Simulation summary

| crystal | system | method | remark | activation barrier (from the adsorbed state) [eV] | transition-state energy (relative to the separated reactants) [eV] | reverse barrier [eV] | overall barrier (largest rise from any state to a later one) [eV] |
|---|---|---|---|---|---|---|---|
| α-cristobalite SiO2(101) with 4.9 single silanols per nm² | etch step (*O)3GeF + HCl(g) → (*O)2GeClF + *OH (HCl breaking the Ge-O back bond; Ge in place of the reacting Si atom), 1.63 nm² cell | HSE06-D3(BJ)//r2SCAN+rVV10 with a ωB97M-V cluster correction | r2SCAN+rVV10 missed its lab check on barriers | 1.00 | 0.71 | 0.66 | 1.00 |